First-principles data

MoTc2Si (P4/mmm, #123) / PBEsol / K_0 290 GPa
W2SiS6 (Aem2, #39) / optB86b-vdW / density 4.79 g/cc / E_hull (compound itself excluded from the hull) 31 meV atom⁻¹
gamma-copper iodide (100) surface (F-43m, #216) / r2SCAN+rVV10 / ionization energy 5.21 eV; vs experiment: CuI (F-43m): ionisation energy 6 eV (photoemission threshold)
V5MoSi2 (P-4m2) / r2SCAN (remark: the magnetic order is undecided) / site magnetic moment (max.) 0.13 Bohr magnetons / μ_0M 0.07 T / abs((N_↑ − N_↓)/(N_↑ + N_↓)) at E_F 32 % / energy by which FM order is favored over the best competing order 1 meV per magnetic atom